Computed values

At the HSE06-D3(BJ)//r2SCAN+rVV10 level, the reaction Ru(chd)(CO)2* + H2 → Ru(chd)(CO)(H2)* + CO (with the co-reactant's H-H bond parted) on amorphous SiO2 with 4.1 OH per nm², carrying the product of Ru(chd)(CO)3 → Ru(chd)(CO)2* + CO (1.45 nm² surface unit cell) (remark: not checked against measurements; a higher saddle may lie on the way; one patch of a glass that a learned potential made; the precursor's own reaction is doubtful; the slab has a lower form) shows an activation barrier relative to the adsorbed state of 1.37 eV, an E_TS − E(separated reactants) of 1.34 eV and a largest local barrier along the path, from an on-path minimum of 1.70 eV. At the ωB97M-V//r2SCAN+rVV10 level, the reaction SnH3* → SnH* + H2(g) (elimination from an adsorbed fragment; the group's H leaves with one of its own H atoms) at the two atoms of one dimer (Si-SnH3 and Si-H) on otherwise H-passivated Si(001)-2×1 surface (surface cell area 2.36 nm²) (remark: not checked against measurements; a higher saddle may lie on the way; a lower path may exist; the surface rearranged as it relaxed) shows an activation energy of 1.56 eV and a ΔE‡_rev (adsorbed products) of 0.93 eV.